| Formula | Space group | System | Functional | Remark | Result |
|---|---|---|---|---|---|
| cubic PdNb3 | No. 223 | - | PBEsol | without LO-TO splitting | highest optical phonon frequency at Γ 242 1/cm |
| monoclinic In3Pd4Co | No. 10 | +0.8% (001) biaxial strain | PBEsol | - | longest Co–X distance (X = first-shell neighbor) 2.894 Å; lattice strain perpendicular to the (001) planes -1.129 % |
| WMo2O8 | P-3m1 | - | r²SCAN+rVV10 | - | reflectance at 589 nm 28.41 %; 589 nm refractive index 1.087; extinction coefficient k at 589 nm 1.311; 193 nm refractive index 1.903; extinction coefficient k at 193 nm 1.202 |
| trigonal Ni2CoNb3Si3 | No. 156 | -1% (0001) biaxial strain | v2-sregTM | - | calculated band gap 0.00 eV |
| hexagonal Fe6PtCo | No. 187 | - | PBEsol+DMFT | not the ground state | long-time d-shell moment in the paramagnet (maximum over sites) 2.047 μB; maximum instantaneous local moment of a d shell 2.529 μB |
| dhcp aluminium | No. 194 | - | SCAN | - | average DOS within approximately ±0.2 eV of the Fermi level 0.384 states/eV per atom; avg. Fermi velocity vF 13.38 10⁵ m/s |
| rhombohedral Cd3Be2Se3Te2 | No. 160 | - | PBEsol | - | volume 25.7 A^3/atom |
| trigonal Sn2CaS3 | No. 164 | under 4.5 GPa | r2SCAN | - | median energy of optical excitations 3.570 eV |
| trigonal Nb3Si5C8 | No. 156 | under 3 GPa | PET-OMat-S (machine-learned potential) | - | volume 11.8 A^3/atom |
| orthorhombic RuMoSi | No. 62 | - | PBEsol | - | bulk modulus B0 268 GPa |
| CuCr5Se8 | F-43m | - | MACE-MPA-0 (machine-learned potential) | - | volume 21.0 A^3/atom |
| tetragonal MgPb4Se2Te3 | No. 107 | - | PBEsol | - | lowest q = 0 optical phonon frequency ν_opt (minus sign if imaginary) 13.79 1/cm |